## V5B2Ge (Fmmm), Zn substituting for Ge, 1 in 4
SevenNet-l3i5 (machine-learned potential) results
substitutional energy: 1.41 eV